{"formula": "BiInSe3 (bismuth indium selenide)", "sg": "Pnma", "xc": "r2SCAN meta-GGA", "CBM effective mass [m0]": 0.40}
{"formula": "Ga2Al3PAs4", "sg": "R3m", "xc": "r2SCAN meta-GGA", "CBM effective mass [m0]": 0.16}
{"formula": "ZnSnSiO5", "sg": "C2/c", "xc": "DFT-LDA", "CBM effective mass [m0]": 0.34}
{"formula": "MgAlGaSe2Te2", "sg": "C2", "xc": "r2SCAN meta-GGA", "remark": "doubtful", "CBM effective mass [m0]": 0.39}